Calculated properties

According to DFT-r2SCAN, C_i near SiO₂/4H-SiC on the polar (0001) and (0001̄) faces (model 3) (0.6 Å into the amorphous SiO2 from interface 2, the C face, (000-1), of 4H-SiC against SiO2, bonded to 1 C + 1 O at charge +2, bonded to 1 C + 1 H + 2 Si at charge -2) (remark: one site in one model; one charge is only metastable; includes a wider rearrangement of the stack; the defect moves or rebonds away from this site; not converged with the cell's size; the same calculation in HSE06 missed its lab check) has a transition level above valence band of 4H-SiC (+2/+1) of -0.07 eV.